{"formula": "wurtzite GaN", "sg": "P63mc, #186", "case": "hydrogen interstitial paired with a manganese substitutional on gallium (H_{i}–Mn_{Ga}), charge 0, spin 5/2, about C3v symmetry, nucleus: Ga with 4 N at 1.93 to 2.00 Å, 2.73 Å from the atom with the most spin, mean of 3 alike", "xc": "PBEsol on HSE06 geometries", "CQ(⁶⁹Ga) [MHz]": 11.2, "atomic spin population (Voronoi partitioning) [electrons]": 0.011}